We ran TASK on a Sc atom occupying a Ca lattice site in CaMgSb (#139) (1 in 18) and found that its density of states within about 0.4 eV of the Fermi energy is 0.135 states/eV per atom.
When copper germanium sulphide (Cu₂GeS₃) (#44) is calculated with r2SCAN, the density of states within about 0.4 eV of the Fermi energy is 0.108 states/eV per atom.
We ran PBEsol on YNi3Cu2 (P6/mmm) and found that its density of states within about 0.4 eV of the Fermi energy is 0.783 states/eV per atom.
When a Pt atom occupying a Ni lattice site (site 1 of 3) in Y₄RhNi₃ (#25) (1 in 12) is calculated with r2SCAN, the density of states within about 0.4 eV of the Fermi energy is 0.669 states/eV per atom.
When neutral H in an interstitial position in Zr₃Nb₂N₅ (#12) (30-atom cell) is calculated with rev-vdW-DF2, the density of states within about 0.4 eV of the Fermi energy is 0.305 states/eV per atom.
When W₂SnTe₄Se₂ (#1) is calculated with r²SCAN+rVV10, the density of states within about 0.4 eV of the Fermi energy is 0.399 states/eV per atom.
We ran r²SCAN+SOC on Si substituting for Ga (8-fold site) in Y2Pt4NiGa3 (C222) (1 in 9) and found that its density of states within about 0.4 eV of the Fermi energy is 0.532 states/eV per atom.
When neutral O in an interstitial position in ScRhNi₂B (#123) (30-atom cell) is calculated with r²SCAN+rVV10, the density of states within about 0.4 eV of the Fermi energy is 0.489 states/eV per atom.
When neutral O in an interstitial position in Pt₅S₅Se₄Te (#156) (45-atom cell) is calculated with rVV10, the density of states within about 0.4 eV of the Fermi energy is 0.273 states/eV per atom.
We ran TM on Ga₃Se₄ (#215) and found that its density of states within about 0.4 eV of the Fermi energy is 0.392 states/eV per atom.
When Ca₂Pt₃ZnSi₄ (#115) is calculated with rev-vdW-DF2, the density of states within about 0.4 eV of the Fermi energy is 0.386 states/eV per atom.
When Fe₃B₂ (#71) is calculated with MS0, the density of states within about 0.4 eV of the Fermi energy is 0.491 states/eV per atom, the degree of spin polarisation around E_F is -40.49 % and the maximum local spin moment is 2.108 μ_B.
When a neutral Ir antisite on the Y site (next to 2 Fe, 10 Ga, 3 Ir and 2 Y) in Y₂FeIrGa₄ (#38) (32-atom cell) is calculated with r2SCAN (remark: not the ground state), the density of states within about 0.4 eV of the Fermi energy is 0.483 states/eV per atom, the degree of spin polarisation around E_F is -15.89 %, the net μ_spin per cell is 9.552 μ_B and the maximum local spin moment is 2.654 μ_B.
We ran HSE06 on Ta₂V₃Ni (#166) and found that its density of states within about 0.4 eV of the Fermi energy is 0.817 states/eV per atom.
We ran HSE03 on a neutral vacant Ta site in ZrTaC₂ (#166) (32-atom cell) and found that its density of states within about 0.4 eV of the Fermi energy is 0.177 states/eV per atom.
We ran r²SCAN+D3(BJ) on a Ba atom occupying a La lattice site in LaIr₂Zn₂B (#123) (1 in 4) and found that its density of states within about 0.4 eV of the Fermi energy is 0.293 states/eV per atom.